{"compound": "La₄PTe₃", "space_group": "Cmmm", "method": "r2SCAN", "cell volume per atom [Å³ per atom]": 32.7}
{"compound": "Mg₃Sn₂ZnO₆", "space_group": "P4mm", "system": "at 1.5 GPa", "method": "r2SCAN", "hole effective mass (harmonic mean over directions) [m₀]": 1.991}
{"compound": "Mo2RhAl", "space_group": "P4/mmm", "method": "HSE06", "cell volume per atom [Å³ per atom]": 14.6}
{"compound": "Rb₂PtF₆", "space_group": "P-3m1", "method": "rev-vdW-DF2", "remark": "doubtful", "hole effective mass (harmonic mean over directions) [m₀]": 8.107}
{"compound": "Sc₃SiSe₂", "space_group": "C2/c", "method": "mTASK", "density of states within about 0.4 eV of the Fermi energy [states/eV per atom]": 0.300}
{"compound": "LiInGe", "space_group": "F-43m", "system": "on the lattice of LiInSn", "method": "PBEsol", "mean nearest-neighbour (NN) spacing [angstrom]": 2.887, "average nearest-neighbor distance at the 8-coordinate Ge site [angstrom]": 2.887}
{"compound": "CuCN", "space_group": "R3m", "method": "r²SCAN+rVV10", "hole effective mass (harmonic mean over directions) [m₀]": 2.157}
{"compound": "WCo₂", "space_group": "C2/m", "system": "at 6 GPa", "method": "r2SCAN", "length of lattice vector a [angstrom]": 8.040, "b-axis length [angstrom]": 3.564, "cell length c [angstrom]": 5.110, "crystallographic density Dx [g/cm3]": 14.34, "mean nearest-neighbour (NN) spacing [angstrom]": 2.476, "minimum first-shell distance around W [angstrom]": 2.453}
{"compound": "RuOCl₂", "space_group": "Immm", "system": "at 2 GPa", "method": "r²SCAN+D3(BJ)", "density of states within about 0.2 eV of the Fermi energy [states/eV per atom]": 0.240, "average vF [10⁵ m/s]": 7.328}
{"compound": "PtGa", "space_group": "Pm-3m", "method": "vdW-DF2", "density of states within about 0.2 eV of the Fermi energy [states/eV per atom]": 0.529, "average vF [10⁵ m/s]": 6.964}
{"compound": "LuTi3C3", "space_group": "Cc", "method": "r²SCAN+SOC", "density of states within about 0.4 eV of the Fermi energy [states/eV per atom]": 0.557}
{"compound": "Mn₄Fe₂GeSi", "space_group": "P-4m2", "system": "-2.4% biaxial strain in the (001) plane", "method": "PBEsol", "remark": "doubtful", "magnetic moment per atom [μB/atom]": 0.51}
{"compound": "Rb₂LiAlH₆", "space_group": "Fm-3m", "method": "HSE12", "cell volume per atom [Å³ per atom]": 13.1}
{"compound": "WCu₂Zn", "space_group": "P4/mmm", "method": "HSE06", "remark": "doubtful", "average vF [10⁵ m/s]": 7.429}
{"compound": "scheelite-type BaMoO4", "space_group": "I41/a", "system": "+3% biaxial strain in the (001) plane, other dimensions held", "method": "PET-OMat-S (machine-learned potential)", "strain energy [meV/atom]": 11.57, "average in-plane stress (σxx + σyy)/2 (tensile > 0) [GPa]": 3.250}
{"compound": "NiMoCl₆", "space_group": "R-3", "method": "PBEsol+SOC", "density of states within about 0.2 eV of the Fermi energy [states/eV per atom]": 0.482, "highest spin magnetic moment among all atomic sites [μ_B]": 1.293, "maximum absolute m_orb over all atomic sites [μ_B]": 0.113}
{"compound": "Ge4SSeTe2", "space_group": "C2/m", "system": "on the lattice of Sn4SSeTe2", "method": "r2SCAN", "mean nearest-neighbour (NN) spacing [angstrom]": 2.695, "average nearest-neighbor distance at the 6-coordinate Ge site [angstrom]": 3.101}
{"compound": "Ta5Mn4Ni", "space_group": "P4/mmm", "system": "at 8 GPa", "method": "PBEsol", "calculated VBM–CBM gap [eV]": 0.00}
{"compound": "CoNiSi₂", "space_group": "P2₁", "system": "+3.6% biaxial strain in the (010) plane, other dimensions held", "method": "PET-OMat-S (machine-learned potential)", "strain energy [meV/atom]": 35.38, "average in-plane stress (σxx + σyy)/2 (tensile > 0) [GPa]": 12.87}
{"compound": "Pt₂Zn₄InSi", "space_group": "P-6m2", "method": "PET-OMAD-S (machine-learned potential)", "remark": "without LO-TO splitting", "highest phonon wavenumber at q = 0 (without LO–TO splitting) [cm⁻¹]": 268}
{"compound": "Ti3Pd2PtIn3", "space_group": "P-62m", "method": "TASK", "density of states within about 0.2 eV of the Fermi energy [states/eV per atom]": 0.365, "spin polarization near EF [%]": 27.40, "highest spin magnetic moment among all atomic sites [μ_B]": 0.679}
{"compound": "AgCuSeO₄", "space_group": "I-4", "method": "MACE-MPA-0 (machine-learned potential)", "remark": "doubtful: it relaxed to a cell whose proportions differ from the given one's by over 8%", "lowest Γ-point phonon frequency excluding acoustic modes (imaginary reported as negative) [cm⁻¹]": -42.17}
{"compound": "In₄GaAlN₆", "space_group": "P3", "system": "+4.5% shear strain between [11-20] and [1-100]", "method": "r2SCAN", "mean nearest-neighbour (NN) spacing [angstrom]": 2.006, "minimum first-shell distance around Al [angstrom]": 1.873, "maximum distance from Al to its first-shell neighbors [angstrom]": 1.950}
{"compound": "CoNiCu4Al4", "space_group": "Cm", "system": "at 3 GPa", "method": "LDA", "density of states within about 0.2 eV of the Fermi energy [states/eV per atom]": 0.510}